Calculations on Nb<sub>3</sub>Co [Pm-3n] with r2SCAN meta-GGA yield a bulk modulus B<sub>0</sub> of 203 GPa.
Calculations on TaCoPtZn [I-4m2] with HSE06 hybrid DFT yield a bulk modulus B<sub>0</sub> of 230 GPa.
With HISS, we obtain for Rb<sub>2</sub>TeBr<sub>4</sub>I<sub>2</sub> [I4/m] a bulk modulus B<sub>0</sub> of 8 GPa.
Calculations on LaY<sub>2</sub>In<sub>3</sub> [P4/mmm] with DFT (PBEsol) yield a bulk modulus B<sub>0</sub> of 60 GPa.
With PET-OMat-S (machine-learned potential), we obtain for La<sub>6</sub>As<sub>2</sub>Se<sub>3</sub>S [C2] a bulk modulus B<sub>0</sub> of 67 GPa.
With rVV10, we obtain for CaAgSCl [R-3m] a bulk modulus B<sub>0</sub> of 36 GPa.
With WC, we obtain for cadmium metastannate (CdSnO<sub>3</sub>) [P2<sub>1</sub>/m] a bulk modulus B<sub>0</sub> of 109 GPa. When CdSnO3 (phase not stated) is measured, the bulk modulus is 185 GPa.
With PET-OMAD-S (machine-learned potential), we obtain for V3PdN [Pm-3m] a bulk modulus B<sub>0</sub> of 232 GPa.
With PET-OMAD-S+D3(BJ) (machine-learned potential), we obtain for YSc<sub>4</sub>GaN<sub>6</sub> [Pmmm] a bulk modulus B<sub>0</sub> of 202 GPa.
Calculations on SrCaZrPbO6 [R3] with SevenNet-0 (machine-learned potential) yield a bulk modulus B<sub>0</sub> of 115 GPa.
With rVV10, we obtain for ZnPI [Cmcm] a bulk modulus B<sub>0</sub> of 30 GPa.
Calculations on In<sub>3</sub>Ga<sub>2</sub>As<sub>5</sub> [Imm2] with PET-OMAD-S (machine-learned potential) yield a bulk modulus B<sub>0</sub> of 56 GPa.
With DFT (PBEsol), we obtain for TaSiP<sub>2</sub> [Amm2] a bulk modulus B<sub>0</sub> of 147 GPa.
With rVV10, we obtain for LaFI<sub>2</sub> [P6<sub>3</sub>/mmc] a bulk modulus B<sub>0</sub> of 29 GPa.
With SevenNet-0 (machine-learned potential), we obtain for Ta<sub>2</sub>CrMn [P4/mmm] a bulk modulus B<sub>0</sub> of 241 GPa.
Calculations on WMoSe<sub>2</sub>S<sub>2</sub> [P1] with GFN1-xTB (tight binding) (remark: doubtful: it relaxed to a cell whose proportions differ from the given one's by over 8%) yield a bulk modulus B<sub>0</sub> of 54 GPa.
With DFT (PBEsol), we obtain for TiTaAgAl [Pmmm] (remark: doubtful: it relaxed to a cell whose proportions differ from the given one's by over 8%) a bulk modulus B<sub>0</sub> of 147 GPa.
With DFT (PBEsol), we obtain for YCoZnAl<sub>2</sub> [I4mm] a bulk modulus B<sub>0</sub> of 100 GPa.
With DFT (PBEsol), we obtain for La4Sc4SeS [C2/m] a bulk modulus B<sub>0</sub> of 49 GPa.
With DFT (PBEsol), we obtain for RbAlSbH [P3m1] a bulk modulus B<sub>0</sub> of 27 GPa.
Calculations on LiZr<sub>3</sub> [Cmcm] with r2SCAN meta-GGA yield a bulk modulus B<sub>0</sub> of 65 GPa.
Calculations on ScIrSi<sub>3</sub> [I4mm] with DFT (PBEsol) yield a bulk modulus B<sub>0</sub> of 139 GPa.
Calculations on Sn<sub>2</sub>GePb<sub>2</sub> [R-3m] with PET-MAD-S 1.6 (machine-learned potential) yield a bulk modulus B<sub>0</sub> of 41 GPa.
With DFT (PBEsol), we obtain for Sn<sub>5</sub>C<sub>3</sub> [I-42m] a bulk modulus B<sub>0</sub> of 93 GPa.